Computed values

At the transition-state theory on HSE06-D3(BJ)//r2SCAN+rVV10 with a CCSD(T) cluster correction level, the etch step (*Si)(*SiH)2Si(OH) + H2O(g) → (*SiH)2Si(OH)2 + *SiH (H2O breaking the Si-Si back bond) on (110)-oriented silicon in which every top surface atom carries one H atom (periodic slab with a lateral area of 1.25 nm²) (remark: r2SCAN+rVV10 missed its lab check on barriers) shows a log₁₀ of the barrier-crossing rate (s⁻¹ per free site) from the gas phase at 25 °C and 1 Torr of -19.4, a log₁₀ of the barrier-crossing rate (s⁻¹ per free site) from the gas phase at 250 °C and 1 Torr of -10.0, a log₁₀ of the barrier-crossing rate (s⁻¹ per free site) from the gas phase at 600 °C and 1 Torr of -4.8, a log10(k/s⁻¹) for barrier crossing from the adsorbed state at 25 °C of -14.4, a log10(k/s⁻¹) for barrier crossing from the adsorbed state at 250 °C of -3.1 and a log10(k/s⁻¹) for barrier crossing from the adsorbed state at 600 °C of 2.9.
According to transition-state theory on HSE06-D3(BJ)//r2SCAN+rVV10 with a ωB97M-V cluster correction, the etch step (*Ge)2SiF2 + HF(g) → (*Ge)SiF3 + *GeH (HF breaking the Si-Ge back bond; once the site has reacted with 1 F2) on Si0.5Ge0.5(100)-(2×1), with one F on each dimer atom (at a site where one Si atom starts bonded to F at 1.58, F at 1.59, Ge at 2.37, Ge at 2.37 Å, 1.22 nm² cell) (remark: r2SCAN+rVV10 missed its lab check on barriers; one random arrangement of the alloy) has a log10 r (r in s⁻¹ per free site) from the gas phase at 1 Torr, 25 °C of -15.9, a log10 r (r in s⁻¹ per free site) from the gas phase at 1 Torr, 250 °C of -8.1, a log10 r (r in s⁻¹ per free site) from the gas phase at 1 Torr, 600 °C of -3.8, a log10(k/s⁻¹) from the adsorbed state at 25 °C of -12.9, a log10(k/s⁻¹) from the adsorbed state at 250 °C of -2.2 and a log10(k/s⁻¹) from the adsorbed state at 600 °C of 3.5.
According to transition-state theory on HSE06-D3(BJ)//r2SCAN+rVV10, the etch step (*C)3Si(OH) + HCl(g) → (*C)3SiCl + H2O(g) (HCl replacing OH) on (0001) face of 4H-SiC with every outermost silicon atom terminated by a single OH (periodic slab with a lateral area of 0.98 nm²) (remark: r2SCAN+rVV10 missed its lab check on barriers; on the hexagonally stacked one of this polytype's two terraces; the saddle may be that of another motion) has a log₁₀ of the barrier-crossing rate (s⁻¹ per free site) from the gas phase at 25 °C and 1 Torr of -38.6, a log₁₀ of the barrier-crossing rate (s⁻¹ per free site) from the gas phase at 250 °C and 1 Torr of -20.8, a log₁₀ of the barrier-crossing rate (s⁻¹ per free site) from the gas phase at 600 °C and 1 Torr of -11.3, a log10(k/s⁻¹) for barrier crossing from the adsorbed state at 25 °C of -33.8, a log10(k/s⁻¹) for barrier crossing from the adsorbed state at 250 °C of -14.0 and a log10(k/s⁻¹) for barrier crossing from the adsorbed state at 600 °C of -3.4.
According to transition-state theory on RPBE//r2SCAN+rVV10, the reaction O-Hf(C5H5)(NMe2)2* + H2O → O-Hf(C5H5)(NMe2)(OH)* + HNMe2 (co-reactant's ligand exchange; following O-H* + HfCp(NMe2)3 → O-Hf(C5H5)(NMe2)2* + HNMe2; the grafted Hf is bonded to two O of the surface) on hydroxylated monoclinic ZrO2(-111), with 4.5 bridging OH per nm² (1.33 nm² cell) (remark: r2SCAN+rVV10 missed its lab check on barriers; a higher saddle may lie on the way; the barrier may be largely the molecule's release from another site) has a log10 r (r in s⁻¹ per free site), from the gas phase at 1 Torr and 200 °C of -4.0, a log10 r (r in s⁻¹ per free site), from the gas phase at 1 Torr and 300 °C of -3.1, a log10 r (r in s⁻¹ per free site), from the gas phase at 1 Torr and 400 °C of -2.5, a log10(k/s⁻¹) from the adsorbed state at 100 °C of -1.3, a log10(k/s⁻¹) from the adsorbed state at 200 °C of 1.7 and a log10(k/s⁻¹) from the adsorbed state at 300 °C of 3.6.
At the transition-state theory on r2SCAN+rVV10 level, the reaction O-HfCl3* + H2Se → O-HfCl2(SeH)* + HCl (co-reactant's ligand exchange; following O-H* + HfCl4 → O-HfCl3* + HCl; the grafted Hf is bonded to one O and one OH of the surface) on α-cristobalite SiO$_{2}$(101) terminated by 4.9 non-geminal single silanol groups per nm² (1.63 nm² slab cell) (remark: this method missed its lab check on barriers; a lower path may exist; the products lie above the transition state) shows a log10 r (r in s⁻¹ per free site), from the gas phase at 1 Torr and 100 °C of -4.5, a log10 r (r in s⁻¹ per free site), from the gas phase at 1 Torr and 200 °C of -3.2, a log10 r (r in s⁻¹ per free site), from the gas phase at 1 Torr and 300 °C of -2.4, a log10 r (r in s⁻¹ per free site), from the gas phase at 1 Torr and 400 °C of -1.8, a log10(k/s⁻¹) from the adsorbed state at 100 °C of 0.5 and a log10(k/s⁻¹) from the adsorbed state at 200 °C of 2.9.
At the transition-state theory on RPBE//r2SCAN+rVV10 level, the etch step ClF3(g) → ClF2 (on 1 O) + F (on 1 Mo) (ClF3 breaking its Cl-F bond) on bare α-MoO3(010) (1.29 nm² cell) (remark: not checked against measurements; the slab may be too thin) shows a log10 r (r in s⁻¹ per free site) from the gas phase at 1 Torr, 25 °C of -15.2, a log10 r (r in s⁻¹ per free site) from the gas phase at 1 Torr, 250 °C of -8.6 and a log10 r (r in s⁻¹ per free site) from the gas phase at 1 Torr, 600 °C of -4.8.
At the transition-state theory on ωB97M-V//r2SCAN+rVV10 level, the reaction GaCl3(g) + H* → GaCl2* + HCl(g) (exchange with a surface group; the molecule's Cl atom bonds to the surface group's H atom, and the rest of the molecule stays on the surface) at a surface Al atom on AlN(0001) with adsorbed H (0.75 ML H coverage, 1.00 nm² surface cell) (remark: not checked against measurements) shows a log10 r (r in s⁻¹ per free site), from the gas phase at 1 Torr and 1100 °C of 2.4, a log10 r (r in s⁻¹ per free site), from the gas phase at 1 Torr and 1350 °C of 2.4, a log10 r (r in s⁻¹ per free site), from the gas phase at 1 Torr and 1600 °C of 2.4, a log10(k/s⁻¹) from the adsorbed state at 1100 °C of 6.3, a log10(k/s⁻¹) from the adsorbed state at 1350 °C of 7.4 and a log10(k/s⁻¹) from the adsorbed state at 1600 °C of 8.2.
According to transition-state theory on rev-vdW-DF2//r2SCAN+rVV10, the etch step (*N)SiF3 + HCl(g) → *NH + SiClF3(g) (HCl breaking the last Si-N back bond; once the site has reacted with 2 HF) on amorphous Si3N4 with 4.3 F and 4.3 NH per nm² (at the Si that starts bonded to F at 1.57, F at 1.57, F at 1.58 and N at 1.68 Å, whose 1.68 Å bond breaks, 1.16 nm² cell) (remark: r2SCAN+rVV10 missed its lab check on barriers; its edge-sharing tetrahedra may be unusually reactive; one patch of a glass that a learned potential made; one site of one small amorphous model; the reference surface relaxed to a lower form; the surface is metastable, as it has a lower form) has a log₁₀ of the barrier-crossing rate (s⁻¹ per free site) from the gas phase at 25 °C and 1 Torr of -10.7, a log₁₀ of the barrier-crossing rate (s⁻¹ per free site) from the gas phase at 250 °C and 1 Torr of -5.4, a log₁₀ of the barrier-crossing rate (s⁻¹ per free site) from the gas phase at 600 °C and 1 Torr of -2.6, a log10(k/s⁻¹) for barrier crossing from the adsorbed state at 25 °C of -6.1, a log10(k/s⁻¹) for barrier crossing from the adsorbed state at 250 °C of 1.1 and a log10(k/s⁻¹) for barrier crossing from the adsorbed state at 600 °C of 4.9.
According to transition-state theory on rev-vdW-DF2//r2SCAN+rVV10, the reaction SiH3Cl(g) → SiH2Cl* + H* (dissociative adsorption) at two bonded surface atoms (bare Ge and bare Ge) on otherwise hydrogen-terminated Ge(110) surface (1.36 nm² slab cell) (remark: r2SCAN+rVV10 missed its lab check on barriers) has a log10 r (r in s⁻¹ per free site), from the gas phase at 1 Torr and 300 °C of -2.9, a log10 r (r in s⁻¹ per free site), from the gas phase at 1 Torr and 400 °C of -2.3, a log10 r (r in s⁻¹ per free site), from the gas phase at 1 Torr and 500 °C of -1.8, a log10(k/s⁻¹) from the adsorbed state at 300 °C of 5.3, a log10(k/s⁻¹) from the adsorbed state at 400 °C of 6.3 and a log10(k/s⁻¹) from the adsorbed state at 500 °C of 7.0.
At the transition-state theory on rev-vdW-DF2//r2SCAN+rVV10 level, the etch step HBr(g) → Br (on 1 Al) + H (on 1 O) (HBr splitting its H-Br bond, starting over Al and O) on amorphous Al2O3 with 7.2 F per nm² (1.11 nm² cell) (remark: not checked against measurements; a lower path may exist; a surface atom is also pulled from its site; one patch of a glass that a learned potential made; the surface is metastable, as it has a lower form) shows a log₁₀ of the barrier-crossing rate (s⁻¹ per free site) from the gas phase at 600 °C and 1 Torr of 4.2, a log10(k/s⁻¹) for barrier crossing from the adsorbed state at 25 °C of 7.2, a log10(k/s⁻¹) for barrier crossing from the adsorbed state at 250 °C of 9.7 and a log10(k/s⁻¹) for barrier crossing from the adsorbed state at 600 °C of 11.0.